Computed values

* NiAuSn6 in C2/m, (100) slab, thickness t = 9.4 Å: r²SCAN mean NN distance 2.631 Å, vertical distance between the film's topmost and bottommost nuclei 8.451 Å, shortest nearest-neighbor distance 2.450 Å
* AuAgCu2 in Pmmm, (110) slab, thickness t = 8.8 Å: r²SCAN mean NN distance 2.616 Å, vertical distance between the film's topmost and bottommost nuclei 6.936 Å, shortest nearest-neighbor distance 2.562 Å
* MnCo5 in P4/mmm, (110) slab, thickness t = 6.9 Å: PBEsol mean NN distance 2.408 Å, vertical distance between the film's topmost and bottommost nuclei 5.931 Å, shortest nearest-neighbor distance 2.381 Å
* Au4Si in I-42m, (110) surface, 8.0 Å film: r²SCAN mean NN distance 2.429 Å, vertical distance between the film's topmost and bottommost nuclei 6.867 Å, shortest nearest-neighbor distance 2.406 Å
* TiRu2Si in Fm-3m, (110) slab, thickness t = 10.5 Å: r²SCAN mean NN distance 2.536 Å, vertical distance between the film's topmost and bottommost nuclei 8.523 Å, shortest nearest-neighbor distance 2.469 Å
* YZrAs in P4/nmm, (100) surface, 8.1 Å film: r²SCAN mean NN distance 2.882 Å, vertical distance between the film's topmost and bottommost nuclei 6.387 Å, shortest nearest-neighbor distance 2.834 Å
* Mg3BN3 in P4/mmm, (110) slab, thickness t = 8.7 Å: HSE06 mean NN distance 1.740 Å, vertical distance between the film's topmost and bottommost nuclei 6.668 Å, shortest nearest-neighbor distance 1.338 Å
* IrPt2 in P-3m1, (10-10) slab, thickness t = 12.0 Å: r²SCAN mean NN distance 2.674 Å, vertical distance between the film's topmost and bottommost nuclei 10.99 Å, shortest nearest-neighbor distance 2.618 Å
* USiS in P4/nmm, (100) slab, thickness t = 7.4 Å: PBEsol mean NN distance 2.575 Å, vertical distance between the film's topmost and bottommost nuclei 5.869 Å, shortest nearest-neighbor distance 2.462 Å
* ScIrGa2, film with its surfaces parallel to the (110) planes, ~8 Å thick, indexed on the ordered crystal's axes, outermost Sc replaced by Hf: PBEsol mean NN distance 2.516 Å, vertical height h between the lowest and highest atoms 6.236 Å, first-neighbor distance from a substitutional site to the film's host atoms 2.525 Å
* YSc8 in I4/mmm, (110) slab, thickness t = 13.8 Å: r²SCAN mean NN distance 3.189 Å, vertical distance between the film's topmost and bottommost nuclei 11.47 Å, shortest nearest-neighbor distance 3.136 Å
* YScIn2N4 in P4mm, (110) surface, 4.7 Å film: HSE06 mean NN distance 2.218 Å, vertical distance between the film's topmost and bottommost nuclei 2.435 Å, shortest nearest-neighbor distance 2.085 Å
* RbCrSe2 in R-3m, (11-20) surface, 3.8 Å film: r²SCAN mean NN distance 2.692 Å, vertical distance between the film's topmost and bottommost nuclei 2.915 Å, shortest nearest-neighbor distance 2.427 Å
* Co2PtNi2Al5 in P4/mmm, (110) slab, thickness t = 6.0 Å: r²SCAN mean NN distance 2.448 Å, vertical distance between the film's topmost and bottommost nuclei 4.405 Å, shortest nearest-neighbor distance 2.386 Å
* HfPd6Zn5 in Cmmm, (010) slab, thickness t = 18.1 Å: r²SCAN mean NN distance 2.647 Å, vertical distance between the film's topmost and bottommost nuclei 16.47 Å, shortest nearest-neighbor distance 2.616 Å
* GaAl4N5 in Immm, (001) slab, thickness t = 14.4 Å: HSE06 mean NN distance 1.974 Å, vertical distance between the film's topmost and bottommost nuclei 12.89 Å, shortest nearest-neighbor distance 1.891 Å
* Ru5Ir in P-62m, (10-10) slab, thickness t = 8.1 Å: r²SCAN mean NN distance 2.567 Å, vertical distance between the film's topmost and bottommost nuclei 6.549 Å, shortest nearest-neighbor distance 2.560 Å
* Sc2Zr3N4 in P-3m1, (10-10) slab, thickness t = 8.3 Å: r²SCAN mean NN distance 2.146 Å, vertical distance between the film's topmost and bottommost nuclei 7.122 Å, shortest nearest-neighbor distance 2.019 Å
* Pb3SSe2 in P21/m, (100) surface, 14.8 Å film: HSE06 mean NN distance 2.835 Å, vertical distance between the film's topmost and bottommost nuclei 13.78 Å, shortest nearest-neighbor distance 2.690 Å
* Ga3Al2SbN3As3 in P31m, (10-10) slab, thickness t = 15.4 Å: r²SCAN mean NN distance 2.112 Å, vertical distance between the film's topmost and bottommost nuclei 15.34 Å, shortest nearest-neighbor distance 1.868 Å
* IrZn8 in I4/mmm, (100) slab, thickness t = 4.1 Å: r²SCAN mean NN distance 2.632 Å, vertical distance between the film's topmost and bottommost nuclei 2.729 Å, shortest nearest-neighbor distance 2.592 Å
* SrCa2Al in P4/mmm, (110) surface, 10.7 Å film: r²SCAN mean NN distance 3.380 Å, vertical distance between the film's topmost and bottommost nuclei 8.979 Å, shortest nearest-neighbor distance 3.146 Å
* InGaAl3Sb5 in R3m, (11-20) slab, thickness t = 8.8 Å: HSE06 mean NN distance 2.669 Å, vertical distance between the film's topmost and bottommost nuclei 7.687 Å, shortest nearest-neighbor distance 2.642 Å
* Sc2SiSe in R-3m, (11-20) slab, thickness t = 7.6 Å: r²SCAN mean NN distance 2.631 Å, vertical distance between the film's topmost and bottommost nuclei 6.052 Å, shortest nearest-neighbor distance 2.558 Å